Calculated properties

[r²SCAN+rVV10] C15H17NO4 (P-1, no. 2): heat of formation = -0.30 eV atom⁻¹
[DFT-r2SCAN] RhCrNb6 (I4/mmm, no. 139): absorption cross section per unit volume of a small sphere in water from 400 to 700 nm = 11 μm²/μm³, absorption cross section per unit volume of a small sphere in water from 700 to 1350 nm = 2.9 μm²/μm³
[r²SCAN+rVV10] KCeCdSe3 (Cmcm): volume per atom = 29.9 Å3/atom
[DFT-HSE06] BiLa2AsO6 (Cmc2_1, no. 36): computed band gap = 3.48 eV
[DFT-r2SCAN] GaAu3Cu12 (P4/mmm, no. 123): reflectance (λ = 450 nm) = 55 %, reflectance (λ = 550 nm) = 66 %, reflectance (λ = 633 nm) = 75 %, reflectance (λ = 650 nm) = 78 %
[DFT-r2SCAN] SrYB2O6 (R-3, no. 148): interband imaginary permittivity ε″ at 3 eV = 0.00, interband imaginary permittivity ε″ at 5 eV = 0.11
[DFT-r2SCAN] NbLi2O3 (C2/m, no. 12): dNN(Nb–O) = 1.97 Å, dNN(Li–O) = 2.03 Å
[DFT-r2SCAN] FeZrSi2 (Pnma, no. 62): interband imaginary permittivity ε″ at 0.5 eV = 22, interband imaginary permittivity ε″ at 0.75 eV = 18, interband imaginary permittivity ε″ at 1 eV = 19, interband imaginary permittivity ε″ at 1.25 eV = 19, interband imaginary permittivity ε″ at 1.5 eV = 24, interband imaginary permittivity ε″ at 2 eV = 29